Cl-covered Ru(0001) (1.0 Cl atoms per nm² on the terrace), etch step *RuO2Cl + *Cl → RuO2Cl2(g) (the Ru is an adatom, and takes Cl from the terrace), 1.01 nm² cell | r²SCAN+rVV10 (remark: not checked against measurements; the initial surface has a lower form) | E_rxn to the isolated products: 6.47 eV
amorphous SiC:H with a hydrogen content of 42 at.% (simulation cell Si40C44H60), reaction Si-CH3 + H2O → Si-OH + CH4 of one molecule with one Si-CH3 bond, lowest found in a search over such bonds | r²SCAN+rVV10 (remark: this method missed its lab check on reaction energies; the glass is a bond-switching model) | net reaction energy (zero at infinitely separated molecule and glass, byproduct evolved as free gas, exothermic negative): -1.37 eV
a-Si3N4 with 4.3 NH2/nm² and 4.3 NH/nm², reaction [C5H7O2]* + Mo(cht)(CO)3 → [C5H7O2]Mo(cht)(CO)2* + CO (Mo(cht)(CO)3 = tricarbonyl(cycloheptatriene)molybdenum) at a full inhibitor layer of acetylacetone (enol) (bound by Hacac + NH2* → C5H7O2* + NH3; 3.4 per nm²), less one molecule per cell,, 1.16 nm² cell | r²SCAN+rVV10 (remark: not checked against measurements; its edge-sharing tetrahedra may be unusually reactive; one patch of a glass that a learned potential made; the slab has a lower form) | reaction energy to the adsorbed products, relative to the separated reactants: 0.30 eV | overall energy change of reaction from isolated reactants to isolated products: 0.48 eV
methylated a-SiO2 representing SiOCH, with surface densities of 2.8 nm⁻² for Si-CH3 and 1.4 nm⁻² for OH, reaction [C4H10O3P]* + Ru(tmm)(CO)3 → [C4H10O3P]Ru(tmm)(CO)2* + CO (Ru(tmm)(CO)3 = tricarbonyl(trimethylenemethane)ruthenium) at a full inhibitor layer of butylphosphonic acid (bound by BuPO3H2 + OH* → PC4H10O3* + H2O; 0.7 per nm²), 1.45 nm² cell | rev-vdW-DF2//r²SCAN+rVV10 (remark: not checked against measurements; one patch of a glass that a learned potential made; the slab may have a lower form) | reaction energy to the adsorbed products, relative to the separated reactants: 1.08 eV | overall energy change of reaction from isolated reactants to isolated products: 1.14 eV
Si(111):Cl with one Cl per top Si, etch step (*Si)2SiCl2 + Cl2(g) → (*Si)SiCl3 + *SiCl (Cl2 breaking the Si-Si back bond; once the site has reacted with 1 Cl2), 1.15 nm² cell | r²SCAN+rVV10 (remark: not checked against measurements; a ligand bridges two atoms, which the equation doesn't show; an adsorbed atom starts beneath the surface; includes the strain of a crowded layer; other bonds change too) | reaction energy relative to the separated reactants: -0.78 eV
Cl-covered Mo(110) (3.6 Cl atoms per nm² on the terrace), etch step *MoCl + *Cl → MoCl2(g) (the Mo is an adatom, and takes Cl from the terrace), 1.12 nm² cell | RPBE//r²SCAN+rVV10 (remark: not checked against measurements) | energy of reaction to the adsorbed products, desorption energy not included: 0.00 eV | reaction energy, final state the adsorbed product in its most stable form found: -0.31 eV
porous organosilicate glass (SiCOH) with a CH3:Si ratio of 2:3 (Si27C18O45H54 model), reaction Si-O + HCl → Si-Cl + H-O of one molecule with one Si-O bond, at one 1.61 Å bond picked as typical, with the attacked Si bonded to 4 O, and the leaving O to 2 Si at an angle of 149° to the bond | r²SCAN+rVV10 (remark: this method missed its lab check on reaction energies; the glass is a bond-switching model) | energy change on reaction, starting from the free gas and the gas-free glass (negative when favoured): 0.58 eV
H-transfer step from adsorbed CH3C(C)OH to the Ir(111) surface, CH3C(C)OH* → CH3C(C)O* + H* | RPBE//rev-vdW-DF2 (remark: not checked against measurements) | energy change of the surface reaction, each species adsorbed on its own: 0.08 eV
reaction Co(acac)* + H* → Co* + Hacac* on Si-terminated CoSi2(111), Hacac: acetylacetone (enol), acac: acetylacetonate | r²SCAN+rVV10//rev-vdW-DF2 (remark: this method puts whole depositions too far uphill) | energy change of the surface reaction, each species adsorbed on its own: 0.24 eV
amorphous Si2N2O surface model with NH2, OH and NH groups at respective areal densities of 1.7, 3.4 and 3.4 nm⁻², reaction Ru(tmm)(CO)3 → Ru(tmm)(CO)2* + CO (Ru(tmm)(CO)3 = tricarbonyl(trimethylenemethane)ruthenium), 1.18 nm² cell | rev-vdW-DF2//r²SCAN+rVV10 (remark: not checked against measurements; its edge-sharing tetrahedra may be unusually reactive; one patch of a glass that a learned potential made; the slab has a lower form) | reaction energy to the adsorbed products, relative to the separated reactants: 0.70 eV | overall energy change of reaction from isolated reactants to isolated products: 0.90 eV | energy required to desorb the gaseous product: 0.20 eV
Mo(NH)F4(ad) → Mo(NH)F3(ad) + F(ad) on β-Mo2N(001) (Mo/N-terminated) | r²SCAN+rVV10//rev-vdW-DF2 (remark: this method puts whole depositions too far uphill) | energy change of the surface reaction, each species adsorbed on its own: -0.41 eV
the reaction TaCl* → Ta* + Cl* on N-terminated ε-TaN(10-11) | RPBE//rev-vdW-DF2 (remark: this method puts whole depositions too far uphill) | energy change of the surface reaction, each species adsorbed on its own: 0.77 eV